When the reaction O-H* + Hf(OEt)4 → O-Hf(OEt)3* + EtOH (first ligand exchange) on low-cristobalite SiO₂(101) with 4.9 single silanol groups per square nanometre (1.63 nm² supercell) is calculated with rev-vdW-DF2//r2SCAN+rVV10 (remark: r2SCAN+rVV10 missed its lab check on barriers; no saddle was found; the barrier from the intact adsorbed state is unknown), the overall barrier height, largest energy difference between any state and a later, higher one, counting desorption is 0.84 eV. When As on Ga's site in alpha-Ga2O3 [R-3c] (charge +2) is calculated with PBEsol, the smallest eigenvalue of the on-site force-constant matrix of As is 29.3 eV/Å², the on-site force constant of As along the intermediate principal axis is 32.5 eV/Å² and the maximum principal value of the onsite force-constant tensor Φii of the arsenic atom is 32.5 eV/Å². We ran HSE06-D3(BJ)//r2SCAN+rVV10 on the reaction Hf(MeCp)2Me2 → Hf(MeCp)2Me* + Me* (Hf(MeCp)2Me2 = dimethylbis(methylcyclopentadienyl)hafnium) on amorphous TiO2 with 4.1 OH per nm² (1.46 nm² cell) (remark: r2SCAN+rVV10 missed its lab check on barriers; a lower path may exist; one patch of a glass that a learned potential made; the saddle may be that of another motion) and found that its surface reaction barrier starting from the adsorbed state is 0.82 eV, its ETS − E(separated reactants) is -0.70 eV and its maximum activation energy from any minimum along the reaction path is 1.01 eV. We ran optB88-vdW//rev-vdW-DF2 on the reaction NiCl2* → NiCl* + Cl* on Si-terminated NiSi2(111) (remark: this method puts whole depositions too far uphill) and found that its surface reaction energy ΔE, each adsorbate in its own cell is -0.81 eV. When Al_Zr in monoclinic ZrO₂ [P2₁/c, No. 14] (direction-averaged, q = -1, n_def = 1e20 cm⁻³, carrier-phonon scattering not included) is calculated with r2SCAN + T-matrix and Boltzmann transport (remark: this method missed its lab check on dopants that give free carriers; the defect's scattering is probably a little low; the host's anharmonic force constants fit less well than usual), the phonon thermal conductivity kph at 300 K for a Casimir length of 20 nm is 4.68 W/m-K, the phonon thermal conductivity kph at 300 K for a Casimir length of 100 nm is 6.72 W/m-K and the phonon thermal conductivity kph at 300 K for a Casimir length of 1000 nm is 8.74 W/m-K. We ran LDA on wurtzite AlN doped with 25% Lu on the cation sites (zero stress, one Al₃₆Lu₁₂N₄₈ special quasirandom structure (SQS)) (remark: the same calculation in r2SCAN+rVV10 missed its lab check) and found that its ordinary component of the high-frequency dielectric tensor, E ⊥ c is 5.21 and its high-frequency relative permittivity ε∞ along c is 5.41. We ran RPBE//rev-vdW-DF2 on the dissociative step AlH → Al + H with all species adsorbed on Al/Co-terminated CoAl(110) (remark: this method puts whole depositions too far uphill) and found that its surface reaction energy ΔE, each adsorbate in its own cell is -0.08 eV. We ran r2SCAN+rVV10 on an Sc_Ga–V_N pair at the 180° domain wall lying in the (101̄0) plane of wurtzite GaN (IDB* (zigzag) domain wall, defect charge +1, positions (0.333, 0.667, 0) and (0.333, 0.667, -0.5) in units of the non-polar parent lattice vectors, 99 Å² of wall per defect) (remark: not checked against measurements; uncorrected for its images' field, which can attract the wall) and found that its binding energy between defect and domain wall, Eb > 0 for attraction is 0.413 eV and its magnitude of the energy change of the defect from one domain to the other is 0.061 eV.